Calculated properties

[LDA] ordered Ga0.5Al0.5Se in P-6m2, #187, fixed GaAlTe2 cell (remark: doubtful: the gap is so narrow that the bands may be crossed or inverted): calculated minimum direct band gap = 0.171 eV